Simulation summary

A Rh_Si center in 3C-SiC (net charge +1 per defect, number density 1 x 10^20/cm^3, scattering by free charge carriers excluded) was studied in HSE06 (partly with r2SCAN force constants) + T-matrix and Boltzmann transport (remark: the same calculation in r2SCAN missed its lab check on dopants that give free carriers; the defect's scattering is probably a little low; may not be converged in the phonon mesh; from a small supercell, whose images affect the defect strongly), where its κ_L (300 K, boundary MFP 20 nm) equals 31.1 W/mK, its κ_L (300 K, boundary MFP 100 nm) equals 68.9 W/mK and its κ_L (300 K, boundary MFP 1000 nm) equals 112 W/mK.
A Fe_i center in AlN (isotropic average, defect density 1e20 cm-3, +1 charge state, 3 unpaired spins, electron-phonon scattering not included) was studied in r2SCAN + T-matrix and Boltzmann transport (remark: this method missed its lab check on dopants that give free carriers; the defect's scattering is probably a little low; leaves out scattering by the defect's spin or reorientation), where its κ_L (300 K, boundary MFP 20 nm) equals 26.6 W/mK, its κ_L (300 K, boundary MFP 100 nm) equals 52.7 W/mK and its κ_L (300 K, boundary MFP 1000 nm) equals 88.6 W/mK.
A C_P center in InP (net charge -1 per defect, number density 1 x 10^20/cm^3, scattering by free charge carriers excluded) was studied in r2SCAN + T-matrix and Boltzmann transport (remark: this method missed its lab check on dopants that give free carriers; the defect's scattering is probably a little low), where its κ_L (300 K, boundary MFP 20 nm) equals 4.09 W/mK, its κ_L (300 K, boundary MFP 100 nm) equals 10.0 W/mK and its κ_L (300 K, boundary MFP 1000 nm) equals 23.5 W/mK.
Within r2SCAN + T-matrix and Boltzmann transport, a Fe_i center in cubic diamond (C) (charge state 0, 2 unpaired spins) (remark: this method missed its lab check; leaves out scattering by the defect's spin or reorientation) is found to have a phonon thermal conductivity at room temperature and a defect density of 1 × 10¹⁷ cm⁻³ of 2310 W/mK, a lattice component of the thermal conductivity at room temperature with 1 × 10¹⁸ defects per cm³ of 2080 W/mK, a phonon thermal conductivity at room temperature and a defect density of 1 × 10¹⁹ cm⁻³ of 1230 W/mK and a lattice thermal conductivity κ_L (300 K, 1e20 defects/cm³) of 406 W/mK.
Within r2SCAN + T-matrix and Boltzmann transport, a Co_Si center in Si (defect charge -1, carrier-phonon scattering not included) (remark: this method missed its lab check on dopants that give free carriers; rough, as it's largely extrapolated to long waves; rough, as its electronic state depends on the k-points; its structure depends on the supercell's size) is found to have a phonon thermal conductivity at room temperature and a defect density of 1 × 10²¹ cm⁻³ of 17.2 W/mK.
Within PBEsol (partly with r2SCAN force constants) + T-matrix and Boltzmann transport, a W_B center in zinc-blende BP (F-43m, #216) (defect charge -1, carrier-phonon scattering not included) (remark: the same calculation in r2SCAN missed its lab check on dopants that give free carriers; rough, as it's largely extrapolated to long waves; from a small supercell, whose images affect the defect strongly) is found to have a phonon thermal conductivity at room temperature and a defect density of 1 × 10²¹ cm⁻³ of 27.7 W/mK.
Zn on Al's site in α-Al2O3 (R-3c) (charge -1, no free-carrier scattering, 1e20 defects/cm³) was studied in PBEsol (partly with r2SCAN force constants) + T-matrix and Boltzmann transport (remark: the same calculation in r2SCAN missed its lab check on dopants that give free carriers; the defect's scattering is probably a little low), where its lattice thermal conductivity perpendicular to the c axis at room temperature equals 29.2 W/mK and its lattice thermal conductivity along the c axis at room temperature equals 29.5 W/mK.
Within r2SCAN + T-matrix and Boltzmann transport, a Na_Ga center in α-Ga2O3 (net charge -2 per defect, number density 1 x 10^20/cm^3, scattering by free charge carriers excluded) (remark: this method missed its lab check on dopants that give free carriers; the defect's scattering is probably a little low) is found to have a lattice thermal conductivity perpendicular to the c axis at room temperature of 14.9 W/mK and a lattice thermal conductivity along the c axis at room temperature of 15.8 W/mK.
Within PBEsol (partly with r2SCAN force constants) + T-matrix and Boltzmann transport, a W_Ga center in GaN (q = +3, without phonon-carrier scattering, orientational average) (remark: the same calculation in r2SCAN missed its lab check on dopants that give free carriers; the defect's scattering is probably a little low; from a small supercell, whose images affect the defect strongly) is found to have a phonon thermal conductivity at room temperature and a defect density of 1 × 10¹⁷ cm⁻³ of 224 W/mK, a lattice component of the thermal conductivity at room temperature with 1 × 10¹⁸ defects per cm³ of 216 W/mK, a phonon thermal conductivity at room temperature and a defect density of 1 × 10¹⁹ cm⁻³ of 172 W/mK, a lattice thermal conductivity κ_L (300 K, 1e20 defects/cm³) of 83.9 W/mK and a phonon thermal conductivity at room temperature and a defect density of 1 × 10²¹ cm⁻³ of 29.4 W/mK.
Within r2SCAN + T-matrix and Boltzmann transport, a W_Ga center in ZnInGaO4 (R3m, #160) (ordered cell, defect charge +3, defect density 1e20 cm⁻³, scattering by free carriers not included) (remark: this method missed its lab check on dopants that give free carriers; the defect's scattering is probably a little low; the real, disordered material conducts heat much less well) is found to have a lattice thermal conductivity perpendicular to the c axis at room temperature of 18.6 W/mK and a lattice thermal conductivity along the c axis at room temperature of 15.7 W/mK.
A Mg_Ge center in zinc-blende GeSi (ordered structure, -2 charge state, electron-phonon scattering neglected) was studied in HSE06 (partly with r2SCAN force constants) + T-matrix and Boltzmann transport (remark: the same calculation in r2SCAN missed its lab check on dopants that give free carriers; the change in the bonds probably reaches beyond the atoms calculated; the real, disordered material conducts heat much less well), where its phonon thermal conductivity at room temperature and a defect density of 1 × 10¹⁷ cm⁻³ equals 132 W/mK, its lattice component of the thermal conductivity at room temperature with 1 × 10¹⁸ defects per cm³ equals 129 W/mK, its phonon thermal conductivity at room temperature and a defect density of 1 × 10¹⁹ cm⁻³ equals 107 W/mK, its lattice thermal conductivity κ_L (300 K, 1e20 defects/cm³) equals 54.5 W/mK and its phonon thermal conductivity at room temperature and a defect density of 1 × 10²¹ cm⁻³ equals 19.0 W/mK.
Within HSE06 (partly with r2SCAN force constants) + T-matrix and Boltzmann transport, a P_B center in zinc-blende BN (net charge +2 per defect, number density 1 x 10^20/cm^3, scattering by free charge carriers excluded) (remark: the same calculation in r2SCAN missed its lab check on dopants that give free carriers; the defect's scattering is probably a little low) is found to have a lattice thermal conductivity at room temperature with defect scattering from force-constant changes only of 798 W/mK.
Within PBEsol (partly with r2SCAN force constants) + T-matrix and Boltzmann transport, a Li_Sn center in tetragonal rutile SnO2 (defects of charge -3 at 1×10²⁰ cm⁻³, no scattering by free electrons or holes, mean over crystal directions) (remark: the same calculation in r2SCAN missed its lab check on dopants that give free carriers; the defect's scattering is probably a little low) is found to have a lattice thermal conductivity at room temperature with defect scattering from force-constant changes only of 22.2 W/mK.